DFT results

Crystal & Symmetry & Case & Method & Remark & Change in unrelaxed cleavage energy per Sn atom with respect to the pristine crystal [eV] & Critical stress σ$_c$ for rigid cleavage, estimated at the r²SCAN peak-stress opening [GPa] & Estimated change in peak cohesive stress (σ$_{max}$ − σ$_{max}$,pure)/σ$_{max}$,pure at the r2SCAN peak-traction opening [%] \\
\hline
Ir & Fm-3m & cleavage through a sheet of Sn on Ir sites in the (111) plane, 3.91 Sn per nm² or 1 per 4 primitive cells of the plane, neutral cell, cut between atomic planes 2.22 Å apart & RPBE on rescaled r2SCAN geometries & not checked against measurements & -1.15 & 30.8 & -17.3 \\